Computed values

Cmcm CaAg(010) on Pm-3m LaZn(111) / r2SCAN+rVV10 / work per unit area to separate the interface into two free surfaces 1.52 J/m² / shortest distance across the interface 2.63 Å / contact potential across the interface -0.36 eV
YAs/InAlAs2(001) interface / r2SCAN with HSE06 band edges (remark: this method failed a lab check: a barrier's change between two contacts on one III–V crystal; this method failed a lab check: a barrier's change between two nitrides or other such compounds on Si or Ge) / Ec − EF at the interface 0.51 eV / EF − Ev at the interface 0.85 eV
NbAu2 on Ge(111) / r2SCAN with HSE06 band edges (remark: this method failed its lab check) / Ec − EF at the interface 0.57 eV / EF − Ev at the interface 0.08 eV
Ba0.5Ca0.5Hf0.25Ti0.75O3/LaScO3 heterojunction (substrate: K0.5Na0.5TaO3(001)) / a dielectric-dependent hybrid+SOC / barrier height for holes going from Ba0.5Ca0.5Hf0.25Ti0.75O3 to LaScO3 -0.030 eV / theoretical energy gap of Ba0.5Ca0.5Hf0.25Ti0.75O3 3.618 eV / theoretical energy gap of LaScO3 6.212 eV
Pd(001) on SiO2(100) (rutile structure) / r2SCAN+rVV10 with HSE06 band edges / Ec − EF at the interface 2.60 eV [lab value: Pd on SiO2 (amorphous): Schottky barrier for electrons = 4.2 eV (film)]
ReSi on Si(001), with segregated C / DFT (r2SCAN) / interface energy 1.52 J/m²
Au(111) on ScPO4(100) (zircon structure) / r2SCAN+rVV10 (remark: this method failed a lab check: a work of adhesion's change between two substrates) / reversible work per unit area to separate the interface into two free surfaces 0.48 J/m² / metal–substrate work of adhesion Wa (not exceeding 2σ_metal) 0.48 J/m² / Young's contact angle 128 deg
Sn-terminated Ti2SnC(0001) covered by Zn(0001) / r2SCAN+rVV10 / reversible work per unit area to separate the interface into two free surfaces 1.13 J/m² / metal–substrate work of adhesion Wa (not exceeding 2σ_metal) 1.13 J/m² / Young's contact angle 17 deg / interlayer distance at the interface 2.83 Å